Calculated properties

| formula | symmetry | functional | result |
|---|---|---|---|
| Ta₄Mo₅ | I4/mmm | r2SCAN | hyperbolic bandwidth 0.00 eV; average imaginary part of the interband relative permittivity (800–2500 nm) 47 |
| RbK₂CdCl₅ | Immm | r2SCAN+rVV10 | b-axis hole effective mass 0.58 m_e |